DFT results

At the PBEsol on rescaled r2SCAN geometries level, C bound to a monovacancy in osmium (P63/mmc) (remark: not checked against measurements) shows a log10 of the vacancy concentration per host atom required to trap 50% of the C at 100 °C of -25.6, a log10 of the vacancy concentration per host atom required to trap 50% of the C at 400 °C of -14.6 and a log10 of the vacancy concentration per host atom required to trap 50% of the C at 800 °C of -9.6.
At the PBEsol on rescaled r2SCAN geometries level, C bound to the Si vacancy in nickel monosilicide (Pnma) (remark: not checked against measurements) shows a log10 of the vacancy concentration per host atom required to trap 50% of the C at 100 °C of -24.5, a log10 of the vacancy concentration per host atom required to trap 50% of the C at 400 °C of -13.8 and a log10 of the vacancy concentration per host atom required to trap 50% of the C at 800 °C of -8.8.